Computed values

DFT-r2SCAN predicts that the (102) surface of TlMgI3 (Pnma) has a specific surface energy of 0.1 J/m2.
r2SCAN+rVV10 predicts that a (001)-oriented surface of bismuth oxytelluride (I4/mmm, No. 139) has a specific surface energy of 0.7 J/m2.
DFT-r2SCAN predicts that Nb5Te (Cmmm) has a formation enthalpy of -0.1 eV/atom.
DFT-r2SCAN predicts that the (10-1) surface of Ti4Ta2C5 (C2/m) has a work function of 3.8 eV.
r2SCAN+rVV10 gives Ir2Si3S3 (R-3, No. 148) (elements: metals) a lowest E_f (antisite pair) of 4.23 eV.
DFT-r2SCAN predicts that CuZn4S4Br (P213, No. 198) has a formation enthalpy of -0.8 eV/atom.
HSE06 with spin-orbit coupling predicts that SrSnAs2 (R-3m, No. 166) has an Eg(HSE06) − Eg(HSE06+SOC) of 0.00 eV.
DFT-r2SCAN predicts that KCo3O6 (Cmcm) has an atomic volume of 13 A^3/atom.
DFT-r2SCAN predicts that La2AlIrO6 (P21/c) has a theoretical density of 8.33 g/cm^3, an E_hull (compound itself excluded from the hull) of 53 meV per atom and a cohesive energy (E_coh) of 6.47 eV/atom.
DFT-r2SCAN gives B35 CoSn a highest magnetic moment on any atom of 1.11 Bohr magnetons, a magnetic polarization J of 0.00 T, an abs(P(EF)) of 0.00 % and an energy advantage of parallel spin alignment over the best alternative arrangement of -27 meV per magnetic atom.
r2SCAN+rVV10 predicts that Mg12CdZn2TcTe16 (I-42m) has a theoretical density of 4.23 g/cm^3, an E_hull (compound itself excluded from the hull) of 79 meV per atom and a cohesive energy (E_coh) of 3.09 eV/atom.
r2SCAN with the RPA's correction predicts that a neutral oxygen monovacancy in AcGaO3 (Pm-3m, No. 221) has a vacancy formation energy for the most electronegative species with RPA correction of 5.78 eV.
DFT-r2SCAN gives the (311) surface of HgGa2O4 (Fd-3m) (remark: may be polar) a specific surface energy of 1.1 J/m2.
DFT-r2SCAN gives W7Zn (Cmme, No. 67) a total magnetic moment per atom of 0.0 μB per atom.
DFT-r2SCAN gives Sc2MnAl3 (R-3m, No. 166) a modulus of elasticity in shear of 76 GPa and a Young's modulus of 177 GPa.
DFT-r2SCAN predicts that a (211)-oriented surface of PtZn3 (Pm-3m, No. 221) has a specific surface energy of 1.2 J/m2.